Task: estimate the PBEsol result for the Ruddlesden-Popper phase Ca2SnO4 (stress σ = 0) (remark: not checked against measurements).
Answer: energy relative to 1 perovskite CaSnO3 + 1 rock-salt CaO 75.2 meV per formula unit